Computed values

Q: What does r2SCAN with a full core hole give for an O atom (neighbours Zn at 1.88 Å (which has 2 O), Zn at 1.89 Å (4 O), In at 2.14 Å (5 O); 3.3 Å from the defect) at an O vacancy (charge 0; the missing O was bonded to 2 In, 1 Ga and 1 Zn; nearest metals Zn at 1.5 Å, Ga at 1.6 Å, In at 2.3 Å, In at 2.6 Å and Zn at 3.8 Å) in a-InGaZnO4 at a low density of 5.53 g/cm³ (remark: such values missed their lab check; a learned potential made the glass)?
A: The O K-edge absorption onset shift relative to the same atom without the defect is -0.20 eV and the defect-induced shift of the same atom's O K-edge absorption centroid is 0.01 eV.